DFT results

1. a Ge dangling bond (backed by three Ge) near the interface of Al2O3 on Ge(001), 0.7 Å into the Ge from interface 1, the upper (001) face of Ge against Al2O3, total charge +1, reaction: Ge-H → bare Ge + H in a nearby bond: HISS (remark: one path at one site in one model; the bonds that change differ from those named; an end point may not be fully relaxed; more than one step, with one saddle converged; not checked against measurements) energy of the transition state relative to the neutral passivated site alone and a hole at the valence edge of Ge 0.89 eV
2. bare tungsten(110), bis(ethylbenzene)molybdenum adsorbed on a full inhibitor layer of bis(dimethylamino)dimethylsilane (bound by SiMe2(NMe2)2 → SiC4H12N* + C2H6N*; 1.3 per nm²), less one molecule per cell,, cell footprint 1.48 nm², gas pressure set to 10 Pa: transition-state theory on r2SCAN+rVV10 (remark: not checked against measurements; a structure isn't fully relaxed; crowded by its periodic images; with estimated vibrations) log10 of the equilibrium fractional coverage by the intact molecule, ignoring reactions (250 °C) 0.0
3. tetragonal NbAs (I4₁md), suspended (001)-oriented film, 1.77 nm in thickness,, non-symmetric slab, 12 layers of atoms, niobium-terminated upper face decorated with ordered fluorine adatoms (8.3 nm⁻²), at 300 K, current parallel to the less resistive <100> axis in the film plane: RPBE on rescaled r2SCAN geometries (remark: not checked against measurements) ballistic conductance per width (Fermi level shifted by -0.2 eV) 10.7 G₀/nm, ballistic conductance per width (Fermi level shifted by -0.1 eV) 9.80 G₀/nm, ballistic conductance per width (Fermi level shifted by +0.1 eV) 5.53 G₀/nm, ballistic conductance per width (Fermi level shifted by +0.2 eV) 4.51 G₀/nm
4. interstitial In in amorphous Al₃O₃N, defect charge +3, energetically preferred site of each cell, arithmetic mean over cells: r2SCAN meta-GGA (remark: this method missed its lab check; a learned potential made the glass) distance from In to its nearest atom 2.05 Å
5. amorphous 1:1:4 indium-gallium-zinc oxide, Zn atom (bonded to 4 O at 1.95 to 2.09 Å), defect-free quenched configuration #4: r2SCAN with semicore states (remark: such values missed their lab check; a learned potential made the glass) quadrupole coupling C_Q of ⁶⁷Zn -19.0 MHz
6. wurtzite Al0.75Sc0.25N with Zn on 18.8% of the cation sites and compensating vacancies on 6.25% of the N sites, stress-free, one quasi-random Al27Sc12Zn9N45 cell: r2SCAN meta-GGA static permittivity perpendicular to c (at fixed strain) 9.26, static permittivity along c (at fixed strain) 13.23
7. orthorhombic Ni₂Si (Pnma), Al at the Ni position, Ni 4c site with nearest-neighbor Si at 2.29 Å: RPBE (remark: not checked against measurements) formation energy relative to that of Al's most stable site (extreme Ni-rich limit, where a native defect costs no energy) 2.58 eV, formation energy relative to that of Al's most stable site (extreme Si-rich limit, where a native defect costs no energy) 0.31 eV, formation energy relative to that of Al's most stable site (chemical potentials midway between their two extremes) 1.04 eV
8. oxygen vacancy near the a-SiO₂/a-InGaZnO₄ interface (model 2), 0.5 Å into the amorphous SiO2 from interface 2, total charge +1, reaction: H in the O vacancy → the vacancy + H on a nearby anion: HISS + transition-state theory with a kT/h prefactor (remark: one path at one site in one model; not checked against measurements) log10 of the zero-point-corrected forward rate per second (at 125 °C) -25.1, log10 of the zero-point-corrected forward rate per second (at 400 °C) -9.3